Simulation summary

initially bare bixbyite In2O3(111), after replacing 10.1 O per nm² by S, reaction O(surface) + H2S(g) → S(surface) + H2O(g), surface area of 1.78 nm² per cell by RPBE//r2SCAN+rVV10 (remark: not checked against measurements; a rebuilt layer, which a real surface needn't reach) => mean reaction energy between zero coverage and this coverage -0.55 eV, mean ΔE<sub>rxn</sub> from 6.8 nm⁻² up to this coverage -0.26 eV
initially bare Al(111), after adsorbing 4.8 F per nm², reaction 1/2 F2(g) → F(surface), 0.83 nm² cell by rev-vdW-DF2//r2SCAN+rVV10 (remark: r2SCAN+rVV10 missed its lab check; a rebuilt layer, which a real surface needn't reach) => mean reaction energy between zero coverage and this coverage -4.38 eV, mean ΔE<sub>rxn</sub> from 3.6 nm⁻² up to this coverage -4.80 eV
initially bare Mo(110), after adsorbing 3.6 Br per nm², reaction HBr(g) → Br(surface) + 1/2 H2(g), 0.84 nm² cell by rev-vdW-DF2//r2SCAN+rVV10 (remark: r2SCAN+rVV10 missed its lab check) => mean reaction energy between zero coverage and this coverage -2.40 eV
Si(111), with one Cl on each top Si atom, after replacing 0.9 Cl per nm² by F, reaction Cl(surface) + HF(g) → F(surface) + HCl(g), 1.15 nm² cell by rev-vdW-DF2//r2SCAN+rVV10 (remark: r2SCAN+rVV10 missed its lab check on metals) => mean reaction energy between zero coverage and this coverage -0.14 eV
rearranged form of amorphous Si3N4 with F and NH, after replacing 3.4 N per nm² by 3 F each, reaction N(surface) + 3 HF(g) → 3 F(surface) + NH3(g), surface area of 1.16 nm² per cell by r2SCAN+rVV10 (remark: not checked against measurements; a rebuilt layer, which a real surface needn't reach; its edge-sharing tetrahedra may be unusually reactive; one patch of a glass that a learned potential made) => mean reaction energy between zero coverage and this coverage -3.93 eV, mean ΔE<sub>rxn</sub> from 2.6 nm⁻² up to this coverage -2.86 eV
AlN(10-10), with one NH2 on each top Al and one H on each top N, after adsorbing 8.6 HF per nm², reaction HF(g) → HF(surface, split or whole), 0.93 nm² cell by rev-vdW-DF2//r2SCAN+rVV10 (remark: not checked against measurements; a rebuilt layer, which a real surface needn't reach) => mean reaction energy between zero coverage and this coverage -1.67 eV, mean ΔE<sub>rxn</sub> from 6.5 nm⁻² up to this coverage -1.83 eV
initially bare MgO(100), after adsorbing 0.7 HCl per nm², reaction HCl(g) → HCl(surface, split or whole), 1.41 nm² cell by rev-vdW-DF2//r2SCAN+rVV10 (remark: not checked against measurements) => mean reaction energy between zero coverage and this coverage -1.15 eV
originally bare rutile-type TiO<sub>2</sub>(110) slab with 5.2 O nm⁻² removed and 2 Cl added in place of each, reaction O(surface) + 2 HCl(g) → 2 Cl(surface) + H2O(g), surface area of 1.15 nm² per cell by RPBE//r2SCAN+rVV10 (remark: not checked against measurements; a rebuilt layer, which a real surface needn't reach; sensitive to the slab's thickness) => mean reaction energy between zero coverage and this coverage -0.06 eV, mean ΔE<sub>rxn</sub> from 3.5 nm⁻² up to this coverage -0.04 eV
fluorinated α-Al<sub>2</sub>O<sub>3</sub> (0001) slab, 15.3 bridging F per nm², 0.7 O per nm² replaced by 2 F each, reaction O(surface) + 2 HF(g) → 2 F(surface) + H2O(g), surface area of 1.37 nm² per cell by r2SCAN+rVV10 (remark: not checked against measurements; a rebuilt layer, which a real surface needn't reach) => mean reaction energy between zero coverage and this coverage -0.13 eV
H-terminated Si<sub>0.5</sub>Ge<sub>0.5</sub>(100)-(2×1) (one H per dimer atom) after adsorption of 3.3 O atoms/nm², reaction H2O(g) → O(surface) + H2(g), surface area of 1.23 nm² per cell by RPBE//r2SCAN+rVV10 (remark: r2SCAN+rVV10 missed its lab check on metals; a rebuilt layer, which a real surface needn't reach; one random arrangement of the alloy) => mean reaction energy between zero coverage and this coverage -0.80 eV
copper (110) surface, bare before adsorption, with 8.4 × 10¹⁴ O atoms/cm² adsorbed, reaction O(g) → O(surface), surface area of 0.72 nm² per cell by RPBE//r2SCAN+rVV10 (remark: r2SCAN+rVV10 missed its lab check; a rebuilt layer, which a real surface needn't reach) => mean reaction energy between zero coverage and this coverage -4.28 eV
initially bare Ir(111), after adsorbing 3.9 N per nm², reaction N(g) → N(surface), 0.76 nm² cell by rev-vdW-DF2//r2SCAN+rVV10 (remark: r2SCAN+rVV10 missed its lab check) => mean reaction energy between zero coverage and this coverage -5.32 eV
ruthenium (0001) surface, bare before adsorption, with 7.9 × 10¹⁴ Br atoms/cm² adsorbed, reaction 1/2 Br2(g) → Br(surface), surface area of 0.76 nm² per cell by RPBE//r2SCAN+rVV10 (remark: r2SCAN+rVV10 missed its lab check) => mean reaction energy between zero coverage and this coverage -1.38 eV, mean ΔE<sub>rxn</sub> from 5.3 nm⁻² up to this coverage -0.26 eV
Br-adsorbed NiSi(010) (0.9 atoms/nm² on the bare surface, Pnma setting with b shortest), reaction HBr(g) → Br(surface) + 1/2 H2(g), surface area of 1.13 nm² per cell by r2SCAN+rVV10 (remark: not checked against measurements; the starting surface has a lower form) => mean reaction energy between zero coverage and this coverage -1.72 eV
rearranged form of bare monoclinic HfO2(001), after replacing 5.7 O per nm² by S, reaction O(surface) + H2S(g) → S(surface) + H2O(g), surface area of 1.05 nm² per cell by RPBE//r2SCAN+rVV10 (remark: not checked against measurements; a rebuilt layer, which a real surface needn't reach) => mean reaction energy between zero coverage and this coverage 0.11 eV, mean ΔE<sub>rxn</sub> from 2.8 nm⁻² up to this coverage 0.31 eV
platinum (110) surface, bare before adsorption, with 18.4 × 10¹⁴ Cl atoms/cm² adsorbed, reaction 1/2 Cl2(g) → Cl(surface), surface area of 0.87 nm² per cell by RPBE//r2SCAN+rVV10 (remark: r2SCAN+rVV10 missed its lab check; a rebuilt layer, which a real surface needn't reach; its electronic state is in doubt; r2SCAN+rVV10's magnetism here may be an artefact) => mean reaction energy between zero coverage and this coverage -0.75 eV, mean ΔE<sub>rxn</sub> from 13.8 nm⁻² up to this coverage -0.55 eV
reconstructed hydroxylated (0001) surface of hexagonal La<sub>2</sub>O<sub>3</sub> with 0.8 of its OH groups per nm² replaced by bromine, reaction OH(surface) + HBr(g) → Br(surface) + H2O(g), surface area of 1.20 nm² per cell by rev-vdW-DF2//r2SCAN+rVV10 (remark: not checked against measurements) => mean reaction energy between zero coverage and this coverage -1.48 eV
silver (111) surface, bare before adsorption, with 10.4 × 10¹⁴ I atoms/cm² adsorbed, reaction I(g) → I(surface), surface area of 0.86 nm² per cell by RPBE//r2SCAN+rVV10 (remark: r2SCAN+rVV10 missed its lab check; a rebuilt layer, which a real surface needn't reach) => mean reaction energy between zero coverage and this coverage -1.59 eV
4H-SiC(0001), with one H on each top Si atom, after replacing 3.1 H per nm² by F, reaction H(surface) + 1/2 F2(g) → F(surface) + 1/2 H2(g), surface area of 0.98 nm² per cell by HSE06//r2SCAN+rVV10 (remark: r2SCAN+rVV10 missed its lab check on metals; on the hexagonally stacked one of this polytype's two terraces) => mean reaction energy between zero coverage and this coverage -4.07 eV
initially bare Ge(100), with buckled dimers (p(2×2)), after adsorbing 12.5 N per nm², reaction N(g) → N(surface), 1.28 nm² cell by rev-vdW-DF2//r2SCAN+rVV10 (remark: r2SCAN+rVV10 missed its lab check on metals; a rebuilt layer, which a real surface needn't reach) => mean reaction energy between zero coverage and this coverage -5.04 eV
fluorinated rutile SnO<sub>2</sub>(110) slab (initially 4.7 terminal F nm⁻² and 4.7 μ-F nm⁻²) with 2.3 O nm⁻² exchanged for 2 F each, reaction O(surface) + 2 HF(g) → 2 F(surface) + H2O(g), surface area of 1.29 nm² per cell by HSE06//r2SCAN+rVV10 (remark: not checked against measurements; a rebuilt layer, which a real surface needn't reach; sensitive to the slab's thickness) => mean reaction energy between zero coverage and this coverage -0.15 eV, mean ΔE<sub>rxn</sub> from 1.6 nm⁻² up to this coverage -0.75 eV
initially clean NiAl(110) after adsorption of 13.0 O atoms per nm², reaction 1/2 O2(g) → O(surface), surface area of 0.92 nm² per cell by rev-vdW-DF2//r2SCAN+rVV10 (remark: r2SCAN+rVV10 missed its lab check; a rebuilt layer, which a real surface needn't reach; r2SCAN+rVV10's magnetism here may be an artefact) => mean reaction energy between zero coverage and this coverage -3.93 eV, mean ΔE<sub>rxn</sub> from 8.7 nm⁻² up to this coverage -4.36 eV
initially bare TiN(100), after adsorbing 11.2 Br per nm², reaction 1/2 Br2(g) → Br(surface), 0.71 nm² cell by rev-vdW-DF2//r2SCAN+rVV10 (remark: not checked against measurements; a rebuilt layer, which a real surface needn't reach) => mean reaction energy between zero coverage and this coverage -1.36 eV, mean ΔE<sub>rxn</sub> from 8.4 nm⁻² up to this coverage -0.52 eV